According to LDA, Sn₄Hg₃CdSe₄ [No. 156] (remark: doubtful: it includes the strain energy of another functional's geometry) has a mixing energy relative to HgSnSe and CdSnSe in the P3m1 structure of 0.729 meV per atom.